DFT results

## h-BN (space group P63/mmc), N on B's site next to interstitial H, at the measured lattice, charge -2, spin 1/2, about C1 symmetry
HSE06 results
total spin population on the B atoms: 0.05 electrons
total spin population on the H atoms: 0.02 electrons
total spin population on the N atoms: 0.94 electrons